First-principles data

Task: estimate the HSE result for Ca₄MgTeS₄ (Immm).
Answer: calculated bandgap 2.56 eV

Task: estimate the PBE0-1/3 result for SiAsS (P-1).
Answer: calculated bandgap 3.26 eV

Q: What does HISS give for PtSn₂Nb₂S₁₀ (Cm)?
A: The calculated bandgap is 0.48 eV.

Task: estimate the r²SCAN result for a (110)-oriented surface of TaPtAl (F-43m) (10.6 Å thick film).
Answer: calculated bandgap 0.00 eV

Q: What does r2SCAN+D3(BJ)-ATM give for a (001)-oriented surface of orthorhombic LaYO₃ (Pnma) (8.8 Å thick film)?
A: The calculated bandgap is 3.70 eV.

Q: What does HSE12s give for a (110)-oriented surface of Ag₂CuIn₄ (C2/m) (8.1 Å thick film)?
A: The calculated bandgap is 0.00 eV.

Q: What does SOGGA11-X give for BeCdSn₂As₄ (I-42m)?
A: The calculated bandgap is 2.04 eV.

Q: What does HSE06@PBE give for Hf₂PtS₆ (C2/m)?
A: The calculated bandgap is 1.85 eV.

Q: What does HSE give for a (110)-oriented surface of Ru₂NiAl₂ (I4mm) (6.2 Å thick film)?
A: The calculated bandgap is 0.00 eV.

Q: What does HSE give for a (11-20)-oriented surface of AgMnSe₂ (P-3m1) (5.6 Å thick film)?
A: The calculated bandgap is 0.00 eV.

Task: estimate the LDA result for a (100)-oriented surface of KTlS (P2₁/m) (16.7 Å thick film).
Answer: calculated bandgap 1.39 eV

Measurements on bulk SrTa2O6 (phase not stated) find a band gap of 4.4 eV (powder).
Task: estimate the HSE result for a (11-20)-oriented surface of SrTa₂O₆ (P-31m) (5.3 Å thick film).
Answer: calculated bandgap 5.96 eV

Q: What does SOGGA give for La₂Lu₂Te₂SeS (P2/m)?
A: The calculated bandgap is 0.00 eV.

Q: What does HSEsol give for CaLa2ThN4 (I4/mmm)?
A: The calculated bandgap is 1.01 eV.

Task: estimate the r²SCAN result for a (010)-oriented surface of ScGaN₂ (Cm) (6.7 Å thick film).
Answer: calculated bandgap 2.10 eV

Task: estimate the HSE12s result for the (100) surface of Hf2RuSi2 (P4/mbm) (15.6 Å film).
Answer: calculated bandgap 0.00 eV